compound	system	functional	remark	result
reaction Ir(EtCp)(CO)2* + H* → Ir(CO)2* + EtCpH* on Ir(111)	EtCpH: 1-ethylcyclopentadiene	harmonic transition-state theory on optB88-vdW//rev-vdW-DF2	the same calculation in rev-vdW-DF2 missed its lab check on barriers; an adsorbate's ring lies on the surface, and has nearly left its metal; the saddle is only one stage's, and another may be higher; DFT didn't follow the whole path	log10 of the forward rate constant in site⁻¹ s⁻¹ at 200 °C and unit coverages -4.0; log10 of the forward rate constant in site⁻¹ s⁻¹ at 300 °C and unit coverages -1.2; log10 of the forward rate constant in site⁻¹ s⁻¹ at 400 °C and unit coverages 0.8
H2O* → OH* + H* step on the (0001) facet of Ru precovered with 1.3 DMBD per nm²	1.59 nm² cell, dmbd: 2,3-dimethylbutadiene	harmonic transition-state theory on r²SCAN+rVV10//rev-vdW-DF2	the same calculation in rev-vdW-DF2 missed its lab check on clean surfaces' barriers	base-10 logarithm of the forward reaction rate constant in s⁻¹ at 200 °C 6.6; base-10 logarithm of the forward reaction rate constant in s⁻¹ at 300 °C 7.6; base-10 logarithm of the forward reaction rate constant in s⁻¹ at 400 °C 8.4; log10 kb (s⁻¹ per site, unit coverages) at 300 °C 3.2
dissociation of adsorbed BHF2 into adsorbed BHF and F on Rh(100)	-	harmonic transition-state theory on optB88-vdW//rev-vdW-DF2	the same calculation in rev-vdW-DF2 missed its lab check on barriers; the path may rise further; only an estimate, as no saddle converged; further bonds break past the saddle	base-10 logarithm of the forward reaction rate constant in s⁻¹ at 200 °C 7.1; base-10 logarithm of the forward reaction rate constant in s⁻¹ at 300 °C 8.0; base-10 logarithm of the forward reaction rate constant in s⁻¹ at 400 °C 8.7; log10 of the probability of reaction per surface impingement from the gas at 300 °C -5.3
reaction Mo(PhMe)2* → Mo(cyclo[C(CH2)CHCHCHCHCH])(PhMe)* + H* on Mo(110) precovered with 1.1 PhMe per nm²	slab cell with a surface area of 1.75 nm²	harmonic transition-state theory on rev-vdW-DF2	this method missed its lab check on clean surfaces' barriers; the barrier may be far too high, as the path may not begin at the reactant's lowest pose; may be too fast, as any rise to the separated fragments isn't counted	base-10 logarithm of the forward reaction rate constant in s⁻¹ at 200 °C 10.0; base-10 logarithm of the forward reaction rate constant in s⁻¹ at 300 °C 10.6; base-10 logarithm of the forward reaction rate constant in s⁻¹ at 400 °C 11.0